At the HSE level, hexagonal La2O3 [P-3m1] shows a calculated minimum direct band gap of 5.42 eV and a calculated E$_g$^SOC of 5.27 eV. In experiments on it, the band gap is 6.0 eV. In experiments on La2O3 (C-form, Ia-3), the optical gap is 5.6 eV (film, onset of strong absorption, UV absorption edge). At the AMSET without the carriers' screening of phonons (r2SCAN's bands fitted to HSE06's, with spin-orbit coupling) level, PdSnS [P2$_1$3] (temperature: 600, bands: hse06, carriers: holes, doping: 19) shows a POP share of the total hole scattering rate at 600 K (pure crystal) of 83 %, a hole POP scattering rate at 600 K (undoped crystal) of 29.1 per ps and a p-type Seebeck coefficient S (10¹⁹ cm⁻³, 600 K, AMSET) of 291 uV/K.